Simulation summary

Cu2ZnMnIn2O6 (Pm), start: r²SCAN+U by spin-polarised G₀W₀@r2SCAN+U -> energy of the lowest unoccupied d state above the CBM (G0W0 from r2SCAN+U) 4.15 eV